Simulation summary

wurtzite GaN in P63mc, Pb on Ga's site, charge 0, spin 1/2, about C3v symmetry, nucleus: Ga with 4 N at 1.95 to 1.96 Å, 2.92 Å from the atom with the most spin by PBEsol on HSE06 geometries (remark: the isotropic part lacks core polarization) → A_iso(⁶⁹Ga) -4.37 MHz, ⁶⁹Ga anisotropic hyperfine parameter b (A∥ = a + 2b) 0.52 MHz